{"formula": "gaseous YCl2(OSiMe3)", "case": "name: dichloro(trimethylsiloxo)yttrium", "xc": "B2GP-PLYP-D3(BJ)//ωB97X-D3(BJ)", "remark": "not checked against measurements", "vertical ionization energy [eV]": 10.17, "adiabatic ionisation energy [eV]": 9.14, "VEA [eV]": 1.05, "adiabatic EA [eV]": 1.21, "anion VDE [eV]": 1.48}
{"formula": "gaseous Cr(CO)4(PMe3)", "case": "name: tetracarbonyl(trimethylphosphine)chromium", "xc": "B2GP-PLYP-D3(BJ)//ωB97X-D3(BJ)", "remark": "not checked against measurements; the double hybrid and the other functionals disagree; this method's vertical and adiabatic electronic energies are in an impossible order, so at least one is poor", "vertical ionization energy [eV]": 8.11}